Computed values

CCSD(T)//ωB97X-D3(BJ) predicts that dissociative electron attachment to gas-phase SrCl2 yielding Cl⁻ and SrCl (remark: not checked against measurements) has a thermochemical threshold energy at 0 K of 1.32 eV.

PBE0-D3(BJ)//ωB97X-D3(BJ) gives the gas-phase dissociative ionization e⁻ + ScHEt2 → ScEt2⁺ (rearranged) + H + 2 e⁻ (remark: not checked against measurements) a thermochemical threshold energy at 0 K of 8.35 eV.

PBE0-D3(BJ)//ωB97X-D3(BJ) predicts that the formation of the BeCl⁺/Cl⁻ ion pair in electron collisions with free BeCl2 molecules (remark: not checked against measurements) has a thermochemical threshold energy at 0 K of 10.70 eV.

B2GP-PLYP-D3(BJ)//ωB97X-D3(BJ) predicts that the formation of the NbOF⁺/F⁻ ion pair in electron collisions with free NbOF2 molecules (remark: not checked against measurements) has a thermochemical threshold energy at 0 K of 10.95 eV.

ωB97M-V//ωB97X-D3(BJ) predicts that the gas-phase ion-pair formation e⁻ + EtSH → C2H5⁺ + SH⁻ + e⁻ (parent molecule: ethanethiol) (remark: not checked against measurements) has a thermochemical threshold energy at 0 K of 8.86 eV.

ωB97M-V//ωB97X-D3(BJ) predicts that the gas-phase electron-impact dissociative ionization e + In(NH2)2 → In(NH2)⁺ + NH2 + 2e (remark: not checked against measurements) has a thermochemical threshold energy at 0 K of 9.11 eV.

B2GP-PLYP-D3(BJ)//ωB97X-D3(BJ) gives the ionizing collision of an electron with a free SiHFBr molecule producing SiHF + Br⁺ + 2e (remark: not checked against measurements) a thermochemical threshold energy at 0 K of 14.38 eV.

r2SCAN-D4//ωB97X-D3(BJ) gives the gas-phase dissociative electron attachment e⁻ + SiMe2(NiPr2) → SiMe(NiPr2)⁻ + CH3 (remark: not checked against measurements) a thermochemical threshold energy at 0 K of 2.08 eV.

B2GP-PLYP-D3(BJ)//ωB97X-D3(BJ) gives the dissociative (e,2e) ionization of gas-phase GaH3(NH3) to NH3⁺ and neutral GaH3 (remark: not checked against measurements) a thermochemical threshold energy at 0 K of 10.88 eV.

PBE0-D3(BJ)//ωB97X-D3(BJ) predicts that the gas-phase dissociative ionization e⁻ + Co(CO)2(NO) → Co(CO)2 + NO⁺ + 2 e⁻ (remark: not checked against measurements; the double hybrid and the other functionals disagree) has a thermochemical threshold energy at 0 K of 11.37 eV.

r2SCAN-D4//ωB97X-D3(BJ) gives the gas-phase reaction e + Bi(SH) → Bi⁺ + SH + 2e (remark: not checked against measurements; an atom's spin-orbit lowering may be too small) a thermochemical threshold energy at 0 K of 9.79 eV.

CCSD(T)//ωB97X-D3(BJ) predicts that the ionizing collision of an electron with a free CFI molecule producing CI + F⁺ + 2e has a thermochemical threshold energy at 0 K of 22.19 eV.

CCSD(T)//ωB97X-D3(BJ) predicts that e + AlCl(NH3) → Cl + Al(NH3)+ + 2e (dissociative ionization, gas phase) (remark: not checked against measurements) has a thermochemical threshold energy at 0 K of 10.08 eV.

PBE0-D3(BJ)//ωB97X-D3(BJ) gives e + CF3OCHF2 → H + CF3OCF2+ + 2e (dissociative ionization, gas phase) (parent molecule: difluoromethyl trifluoromethyl ether) a thermochemical threshold energy at 0 K of 12.40 eV.

ωB97M-V//ωB97X-D3(BJ) gives the gas-phase dissociative ionization e⁻ + SiF(OEt) → SiF + OEt⁺ (rearranged) + 2 e⁻ (remark: not checked against measurements) a thermochemical threshold energy at 0 K of 11.25 eV.

B2GP-PLYP-D3(BJ)//ωB97X-D3(BJ) gives the gas-phase dissociative ionization e⁻ + TiF2(NMe2) → TiF2⁺ + NMe2 + 2 e⁻ (remark: not checked against measurements) a thermochemical threshold energy at 0 K of 11.61 eV.